First-principles data

r2SCAN gives SrCaMgZn (F-43m, No. 216) a reflectance at a wavelength of 450 nm of 59 %, a reflectance at a wavelength of 550 nm of 62 %, a reflectance at a wavelength of 633 nm of 58 % and a reflectance at a wavelength of 650 nm of 57 %.
r2SCAN+rVV10 gives NaSb2 (C2/m, No. 12) an energy separation ΔE to the next valence band of 0.58 eV.
HSE06 gives Tb3WO6(BO3) (P6_3, No. 173) (remark: 4f levels left out) a computed E_gap of 4.88 eV.
r2SCAN gives La6In5Bi (Immm, No. 71) an unscreened Drude plasma frequency ħω_p of 3.25 eV, a lowest bare plasma energy over all polarisations of 2.83 eV, a lowest plasmon energy of 11.69 eV, a quasi-static Q_LSPR (−ε1/ε2) at 633 nm of 0.21, a solar absorptance αs (opaque) of 42 % and a visible light transmission (VLT) through a 10 nm film of 24 %.
r2SCAN predicts that CaPd2Al2 (I4/mmm, No. 139) has an imaginary dielectric function ε2 (interband only) at 3 eV of 4.0 and an imaginary dielectric function ε2 (interband only) at 5 eV of 4.9.
HSE06 gives Tb2Cu(SO4)2(OH)4 (P2_1/c, No. 14) (remark: 4f moments left out) a max abs(m) in Cu atomic spheres of 0.75 Bohr magnetons.
r2SCAN+rVV10 gives ScInSnCl6 (P312, No. 149) a V/N of 30.1 A^3/atom.
r2SCAN gives Hf4ZrZn5 (P4/mmm) a volume-normalised absorption cross-section of a small spherical particle in water over 400–700 nm of 13 μm²/μm³ and a volume-normalised absorption cross-section of a small spherical particle in water over 700–1350 nm of 4.0 μm²/μm³.
r2SCAN predicts that Mg2TaNi3Sb3 (Cc) has an enthalpy of formation of -0.47 eV/atom.
r2SCAN predicts that LaMgGa6 (Pmm2) has a zz component of the La electric-field-gradient tensor in its principal axis system of -2.87 ×10²¹ V/m², an electric field gradient asymmetry η at the lanthanum nucleus of 0.43, an absolute value of the nuclear quadrupole coupling constant of lanthanum of 14.3 MHz, a highest pure quadrupole resonance frequency of lanthanum of 3.00 MHz, a zz component of the Mg electric-field-gradient tensor in its principal axis system of 0.80 ×10²¹ V/m² and an electric field gradient asymmetry η at the magnesium nucleus of 0.29.
r2SCAN+U gives Cd2FeNpO6 (P-1, No. 2) a conduction-band effective mass of 4.10 m_0.
r2SCAN gives Zr3Ir2Zn (Pmma, No. 51) an unscreened Drude plasma frequency ħω_p of 2.99 eV, a lowest bare plasma energy over all polarisations of 2.52 eV, a lowest plasmon energy of 13.95 eV, a solar absorptance αs (opaque) of 44 %, a visible light transmission (VLT) through a 10 nm film of 19 % and an energy width ΔE of the hyperbolic window of 0.00 eV.
r2SCAN gives Ca6RuO8 (Fm-3m, No. 225) an average spin moment per Ru atom including induced moments of 1.98 Bohr magnetons.
r2SCAN predicts that HfRh3Ge2 (P63/mmc) has a lightness in the CIE L*a*b* color space of 72, a CIE 1976 a* coordinate of 1, a CIELAB yellow-blue coordinate b* of 0.00 and a chroma in the CIE L*a*b* colour space of 1.
r2SCAN+rVV10 gives LaSe2S (Cmcm, No. 63) a zz component of the La electric-field-gradient tensor in its principal axis system of 3.94 ×10²¹ V/m², an electric field gradient asymmetry η at the lanthanum nucleus of 0.07, an absolute value of the nuclear quadrupole coupling constant of lanthanum of 19.6 MHz, a highest pure quadrupole resonance frequency of lanthanum of 4.20 MHz, a zz component of the S electric-field-gradient tensor in its principal axis system of -1.59 ×10²¹ V/m² and an electric field gradient asymmetry η at the sulfur nucleus of 0.07.
r2SCAN+rVV10 shifted to the HSE06 gap predicts that C20H22Cl2N2O6PdS2 (P-1, No. 2) has a computed absorption onset relative to the band gap of 0.37 eV, a direct absorption onset at α = 10 μm⁻¹ of 3.12 eV, a linear absorption coefficient (direct transitions, 589 nm) of 0.00 per μm and an ideal solar conversion efficiency of a 0.5 micron thick PV cell without phonon-assisted absorption of 4.9 %.
r2SCAN predicts that Mg2Pd4Cu2B (I4/mmm) has an absolute value of the nuclear quadrupole coupling constant of palladium of 61.0 MHz, a highest pure quadrupole resonance frequency of palladium of 16.7 MHz, a zz component of the Cu electric-field-gradient tensor in its principal axis system of -0.90 ×10²¹ V/m², an electric field gradient asymmetry η at the copper nucleus of 0.00, an absolute value of the nuclear quadrupole coupling constant of copper of 4.80 MHz and a highest pure quadrupole resonance frequency of copper of 2.40 MHz.
r2SCAN+rVV10 gives V2TeSe3 (Pm, No. 6) an elastic constant C46 of -7.0 GPa.
HSE06 gives NaPtF6 (R-3, No. 148) a max abs(m) in Pt atomic spheres of 0.45 Bohr magnetons.
r2SCAN predicts that ScIr3B (Pm-3m) has a Re εr at 633 nm wavelength of 14 and an ε2 at 633 nm of 12.
r2SCAN gives Np2N2Se (P-3m1, No. 164) a density-of-states mass of conduction electrons of 5.0 m_0, an effective density of states for electrons at room temperature of 2.8e+20 cm⁻³, an E(next same-spin CB) − E(lowest CB) of 0.27 eV, an effective hole mass of 1.6 m_0, a density-of-states mass md* for holes of 3.7 m_0 and a 300 K effective density of valence-band states NV of 1.8e+20 cm⁻³.
r2SCAN predicts that L10 VPt has an average QTAIM atomic volume of V of 9.8 Å³ and an average QTAIM atomic volume of Pt of 18.6 Å³.
r2SCAN gives La12SnSi6 (Im-3, No. 204) a zz component of the La electric-field-gradient tensor in its principal axis system of 10.7 ×10²¹ V/m², an electric field gradient asymmetry η at the lanthanum nucleus of 0.32, an absolute value of the nuclear quadrupole coupling constant of lanthanum of 53.3 MHz, a highest pure quadrupole resonance frequency of lanthanum of 11.3 MHz, a zz component of the Sn electric-field-gradient tensor in its principal axis system of 0.00 ×10²¹ V/m² and a zz component of the Si electric-field-gradient tensor in its principal axis system of -1.86 ×10²¹ V/m².
r2SCAN+rVV10 gives Pd2SeBr2 (I4_1/amd, No. 141) an average QTAIM atomic volume of Pd of 23.7 Å³, an average QTAIM atomic volume of Se of 22.6 Å³ and an average QTAIM atomic volume of Br of 37.7 Å³.